First-principles data

Rh2CuV (Fm-3m), in the Rh2CuPb lattice | PBEsol+SOC | Fermi velocity averaged over the Fermi surface 2.027 10⁵ m/s